Relaxed structures from a DFT study of ZrCp(NMe2)3 adsorbed on hydroxylated anatase TiO2(001), with 4.7 terminal OH per nm²

They can include metastable forms and reference structures, such as a clean host or a free molecule. Learned potentials proposed many of the starting structures, and made any amorphous part.

A slab (C11H35N3O78Ti36Zr), relaxed in r2SCAN+rVV10 with the first 63 atoms held:
164
Lattice="11.3252 0 0 0 11.3252 0 0 0 36" pbc="T T F"
H 8.209 0.358 5
H 1.219 0.565 5.51
H 5.074 3.08 5.616
O 7.602 0.597 5.709
H 11.316 2.146 5.725
O 0.296 0.587 5.818
O 3.492 0.589 5.821
H 3.692 1.567 5.768
H 7.426 2.144 5.76
O 11.254 3.138 5.788
O 4.137 3.077 5.883
O 7.269 3.125 5.881
O 0.017 5.879 6.621
O 3.733 5.895 6.627
O 7.56 5.909 6.598
O 11.28 9.149 6.622
O 3.805 9.166 6.598
O 7.571 9.197 6.658
Ti 11.31 4.165 7.205
Ti 3.755 10.856 7.22
Ti 7.536 10.867 7.233
Ti 3.772 4.221 7.28
Ti 7.527 4.213 7.252
Ti 11.322 10.812 7.269
Ti -0.001 7.499 7.414
Ti 3.772 7.538 7.405
Ti 7.549 7.511 7.417
O 9.453 11.131 7.65
O 5.666 11.151 7.643
O 1.909 3.917 7.657
O 9.411 4.004 7.693
O 5.644 4.198 7.778
O 5.663 7.532 7.775
O 9.434 7.519 7.785
O 1.884 7.566 7.78
O 1.871 10.9 7.752
O 3.765 3.738 9.233
O 7.541 3.722 9.218
O 11.323 3.737 9.187
O 7.551 11.246 9.197
O 11.315 11.25 9.237
O 3.781 11.277 9.204
O 3.774 7.502 9.328
O 7.546 7.479 9.333
O 11.324 7.494 9.337
Ti 1.874 3.714 9.639
Ti 9.431 3.734 9.633
Ti 5.655 11.305 9.639
Ti 9.438 11.298 9.65
Ti 5.659 3.75 9.663
Ti 1.887 7.501 9.727
Ti 5.658 7.518 9.728
Ti 9.437 7.51 9.728
Ti 1.89 11.271 9.658
O 1.877 1.839 10.058
O 5.665 1.846 10.059
O 9.434 1.844 10.06
O 1.883 5.615 10.093
O 5.657 5.631 10.125
O 9.435 5.617 10.103
O 1.894 9.389 10.119
O 5.66 9.404 10.093
O 9.427 9.398 10.096
O 5.638 11.284 11.602
O 9.447 11.297 11.637
O 1.881 3.726 11.675
O 5.673 3.726 11.693
O 9.411 3.728 11.68
O 1.87 7.512 11.668
O 5.664 7.517 11.699
O 9.436 7.508 11.688
O 1.883 11.292 11.653
Ti 1.874 9.412 12.042
Ti 5.655 9.41 12.03
Ti 9.441 9.415 12.032
Ti 5.65 1.829 12.072
Ti 1.869 1.852 12.114
Ti 9.45 1.863 12.102
Ti 1.87 5.608 12.09
Ti 5.669 5.589 12.119
Ti 9.433 5.598 12.124
O 3.767 9.411 12.437
O 7.545 9.428 12.421
O 11.321 9.419 12.439
O 7.544 1.811 12.506
O 3.773 1.859 12.528
O 11.314 1.867 12.546
O 3.777 5.632 12.523
O 11.316 5.597 12.543
O 7.539 5.635 12.581
O 5.665 1.381 13.966
O 1.89 6.039 13.984
O 1.882 9.377 13.999
O 5.661 9.435 13.98
O 9.429 9.372 13.976
O 1.907 1.582 14.063
O 9.392 1.635 14.083
O 5.63 5.753 14.123
O 9.448 5.846 14.081
Ti 7.546 9.379 14.34
Ti 7.54 1.344 14.448
Ti 3.768 9.393 14.354
Ti 11.318 9.391 14.375
Ti 3.789 1.363 14.485
Ti 0.008 6.075 14.519
Ti 3.769 6.077 14.464
Ti 11.321 1.41 14.567
Ti 7.555 6.04 14.559
O 3.821 7.745 15.134
O 7.521 7.747 15.14
O 11.299 7.76 15.189
O 3.744 11.017 15.174
O 7.593 11.016 15.155
O 11.289 11 15.201
O 3.361 4.905 15.848
O 0.015 2.445 15.923
O 4.053 2.434 15.904
O 7.149 2.482 15.869
H 3.82 3.409 15.92
H 0.14 3.94 15.885
O 0.273 4.953 15.88
H 6.187 2.492 16.04
H 7.477 4.032 15.983
H 2.394 4.88 15.984
O 7.598 5.021 16.009
H 2.165 0.823 17.068
H 10.533 2.194 17.383
H 11.279 10.734 17.51
H 1.794 3.22 17.74
H 9.012 3.948 17.682
H 8.202 1.682 17.817
C 1.899 0.348 18.001
C 0.719 10.928 18.247
H 9.289 0.365 18.298
H 10.612 4.357 18.309
H 1.94 4.873 18.319
N 10.164 2.289 18.357
C 8.997 1.394 18.508
C 9.748 3.71 18.454
C 2.22 3.837 18.547
H 3.312 3.75 18.479
C 2.665 0.366 19.188
H 3.62 0.853 19.314
H 9.304 3.9 19.432
H 8.623 1.451 19.533
C 0.755 10.482 19.584
Zr 0.635 1.717 19.668
N 1.709 3.428 19.846
H 11.319 9.894 20.075
C 1.95 10.965 20.174
H 2.037 5.258 20.833
C 2.277 4.19 20.931
H 3.373 4.106 20.951
H 10.691 3.479 21.159
H 2.269 10.803 21.193
N 11.134 1.438 21.506
C 10.495 2.689 21.896
H 1.892 3.838 21.89
H 9.405 2.58 21.985
H 0.113 10.823 22.229
C 10.942 0.423 22.513
H 9.875 0.206 22.663
H 10.878 3.053 22.859
H 0.02 0.746 23.484
